Simulation summary

DFT (LDA) gives CdSn$_2$ZnO$_4$ (Pmm2) (6 GPa) a volume of 13.8 Å³ per atom.